formula; system; functional; shortest Cl_ads–Mo_surf bond distance [Å]; shortest Hf_ads–O_surf bond distance [Å]; largest change in Hf–Cl bond distance upon adsorption [Å]; largest change in Hf–C bond distance upon adsorption [Å]
HfCp2Cl2 adsorbed on Mo(110), with half a layer of O in threefold hollows (2×1); molecular adsorption, coverage 0.89 nm⁻²; r2SCAN+rVV10; 2.62; 2.15; 0.387; 0.063